DFT-r2SCAN gives NaLiZnSe2 [P3m1] an effective mass of electrons of 0.18 m₀.

DFT-r2SCAN predicts that CsNa2CuO2 [Pnnm] (temperature: 300) has a relative weight of four-phonon processes in the scattering of heat-conducting phonons at room temperature (r2SCAN Boltzmann transport) of 16 % and a phonon mean free path at 50% cumulative lattice thermal conductivity at room temperature (BTE, r2SCAN) of 3.3 nm.

at 0 K, r2SCAN gives KSrMoN3 [Cc] a largest clamped electro-optic coefficient of 5.49 pm/V, a maximum clamped electro-optic figure of merit n³r of 51.5 pm/V and a maximum clamped EO figure of merit n³r/ε_r (ε_r in the field direction) of 5.39 pm/V.

r2SCAN+rVV10 predicts that ZnGe2Se3 [P3m1] has a density of 5.29 g/cm3 and a cohesion energy of 3.34 eV per atom.

r2SCAN with the coupling to phonons gives LiN [Immm] a r2SCAN Sommerfeld coefficient of 1.06 mJ/(mol K²).

G0W0 from r2SCAN (with r2SCAN's spin-orbit coupling added) predicts that NaSnAs [P63mc] has a computed direct bandgap E_g,dir (G0W0 with SOC) of 1.53 eV and a computed minimum direct gap minus fundamental gap from G0W0 with spin-orbit coupling of 0.35 eV.

DFT-r2SCAN predicts that RbTlBr4 [I41/a] (remark: without LO-TO splitting) has a maximum zone-center phonon frequency (no LO-TO splitting) of 185 cm^-1.

DFT-r2SCAN gives NiPtBe2 [Fm-3m] a density of 11.21 g/cm3, an energy above the convex hull of competing phases of -38 meV atom⁻¹, a cohesion energy of 5.13 eV per atom and a DOS at E_F of 0.36 per eV per atom.

DFT-r2SCAN gives SrTeO3 [R3c] a net magnetic moment μ of 0.00 Bohr magnetons per atom.

DFT-r2SCAN gives TlNdS2 [Fd-3m] a density of 6.13 g/cm3 and an energy above the convex hull of competing phases of 27 meV atom⁻¹.

DFT-r2SCAN predicts that Sr2AsCl [R-3m] has a ΔE_f of -1.97 eV per atom.

anisotropic Eliashberg theory in PBEsol gives C15 CuBe2 a superconducting transition temperature from anisotropic Eliashberg theory of 0.0 K.

DFT-r2SCAN predicts that Sr2PdO3 [Immm] has a net magnetic moment μ of 0.00 Bohr magnetons per atom.

DFT-PBEsol predicts that BaZnGe3 [I-4m2] has a density of 6.20 g/cm3 and a DOS at E_F of 0.29 per eV per atom.

DFT-HSE06 gives Mg3BiN [Pm-3m] a computed bandgap of 1.28 eV.

the Bethe-Salpeter equation (on r2SCAN's bands) predicts that MgWO4 [C2/m] has a BSE-calculated electron–hole binding energy of the lowest-lying spin-singlet exciton of 1.073 eV, an energy offset ΔE of the lowest optically bright exciton from the lowest singlet state of 0.000 meV, a total oscillator strength of the lowest bright exciton of 0.29 per nm³, a lowest bright exciton oscillator strength for optimally polarised light of 0.9 per nm³ and an exciton singlet–triplet splitting of 158.5 meV.